Task: estimate the PBEsol result for a neutral vacant As site (VAs) (next to 2 Hf, 3 La and 1 Zn) in monoclinic HfZnLaAs3 (space group P21/m, No. 11) (24-atom cell).
Answer: density of states N(E) averaged over approximately E_F ± 0.4 eV 0.216 states/eV per atom

Task: estimate the r2SCAN+D4 result for the (110) surface of LaCu2F6 (space group C2/m) (7.4 Å film).
Answer: surface formation energy 0.41 J/m²

Q: What does r2SCAN+D3(BJ) give for a neutral vacant I site (VI) in monoclinic ZrCl2I2 (space group P2/c, No. 13) (30-atom cell)?
A: The average outward movement of the atoms coordinating the defect site is 0.658 Å and the largest displacement of a host atom is 0.693 Å.

Q: What does HSE06 give for monoclinic BiAlSr2O6 (space group P21/c, No. 14)?
A: The cell length a is 5.617 Å, the unit-cell edge length b is 5.594 Å and the lattice constant c is 9.691 Å.

Q: What does r2SCAN give for the (10-11) surface of Rh4NiSi2 (space group R-3m) (10.3 Å film)?
A: The computed band gap E_g is 0.00 eV.

Task: estimate the r2SCAN result for the (100) surface of VCr2Mn (space group I4/mmm) (10.0 Å film) (remark: doubtful: it includes the strain energy of another functional's geometry).
Answer: surface formation energy 3.39 J/m²

Q: What does PBEsol+D3(BJ) give for Pb-site Bi (BiPb) (site 1 of 2) in monoclinic Pb3Mg2S5 (space group C2/m, No. 12) (1 in 12) (remark: doubtful)?
A: The net spin magnetic moment per cell is 0.363 μ_B and the largest atomic spin magnetic moment is 0.043 μ_B.

Task: estimate the r2SCAN result for monoclinic SnGa8Fr6 (space group Cm, No. 8) (close pair).
Answer: cell length a 9.205 Å, unit-cell edge length b 16.83 Å, lattice constant c 14.41 Å and shortest Sn–Sn distance 2.889 Å

Task: estimate the HSE06 result for Sn substituting for Al in CaScAu4Al2 (space group R-3m) (1 in 8) (remark: doubtful: it includes the strain energy of another functional's geometry).
Answer: ΔE_sub 0.34 eV

Task: estimate the HSE06 result for the (010) surface of Sc3PTe (space group P21/m) (3.9 Å film) (remark: doubtful: it includes the strain energy of another functional's geometry).
Answer: surface formation energy 1.07 J/m²

Task: estimate the TPSS result for a neutral Sc vacancy in ScTaCr4 (space group F-43m) (24-atom cell).
Answer: density of states N(E) averaged over approximately E_F ± 0.4 eV 1.027 states/eV per atom

Q: What does PBEsol give for the (100) facet of tetragonal Hg3SeTe2 (space group I-4m2, No. 119) (4.5 Å film)?
A: The computed E_g (direct) is 0.997 eV.

Q: What does r2SCAN give for neutral Nb on the Al site (NbAl) (next to 4 Al, 2 Nb and 6 Ti) in orthorhombic Al3Co2NbTi2 (space group Pmm2, No. 25) (32-atom cell)?
A: The average outward movement of the atoms coordinating the defect site is -0.002 Å and the largest displacement of a host atom is 0.077 Å.

Q: What does SOGGA give for the (10-10) facet of hexagonal Al3AgTa2 (space group P63/mmc, No. 194) (13.4 Å film)?
A: The density of states N(E) averaged over approximately E_F ± 0.2 eV is 0.380 states/eV per atom.

Q: What does PBEsol give for In8Sn3 (space group C2/m)?
A: The volume is 25.8 A^3/atom.

Q: What does SevenNet-l3i5 (machine-learned potential) give for the (010) facet of monoclinic TaCaBa2O6 (space group C2/m, No. 12) (11.9 Å film)?
A: The surface formation energy is 0.88 J/m².

Task: estimate the mBEEF result for Te substituting for S (site 2 of 3) in PdNb2S6 (space group C2/m) (1 in 18).
Answer: density of states N(E) averaged over approximately E_F ± 0.4 eV 0.126 states/eV per atom

Task: estimate the SOGGA result for Lu-site La (LaLu) in hexagonal CuLuSi (space group P63/mmc, No. 194) (1 in 8) (remark: doubtful: it includes the strain energy of another functional's geometry).
Answer: ΔE_sub 0.47 eV

Task: estimate the r2SCAN result for the (110) facet of monoclinic Cr2FeSe4 (space group C2/m, No. 12) (13.6 Å film).
Answer: net magnetic moment μ 1.22 μB/atom

Q: What does mBEEF give for the (010) facet of monoclinic Zn2SiF8 (space group C2/m, No. 12) (9.7 Å film) (remark: doubtful: it includes the strain energy of another functional's geometry)?
A: The surface formation energy is 0.50 J/m².

Q: What does r2SCAN+D3(BJ) give for neutral In on the Ga site (InGa) (site 1 of 2) in triclinic ordered In0.75Ga0.25Se (space group P1, No. 1) (32-atom cell)?
A: The computed largest E_g near the Fermi energy is 0.951 eV and the computed E_LUMO − E_HOMO is 0.951 eV.

Q: What does r2SCAN give for neutral Al on the Ru site (AlRu) (next to 6 Al and 2 Ti) in tetragonal Al5Ru6Ti (space group I4/mmm, No. 139) (24-atom cell) (remark: doubtful)?
A: The density of states N(E) averaged over approximately E_F ± 0.4 eV is 0.473 states/eV per atom.

Q: What does r2SCAN give for Se-site Br (BrSe) (next to 3 W) in rhombohedral WTaS2Se2 (space group R3m, No. 160) (1 in 8) (remark: doubtful: the average over energy may be far from the value at the Fermi level itself, and can even change the other way)?
A: The density of states N(E) averaged over approximately E_F ± 0.4 eV is 0.363 states/eV per atom.

Q: What does optB86b-vdW give for Bi-site Sn (SnBi) in trigonal BiSb5Te9 (space group P3m1, No. 156) (1 in 4) (remark: doubtful: it includes the strain energy of another functional's geometry)?
A: The ΔE_sub is 0.01 eV.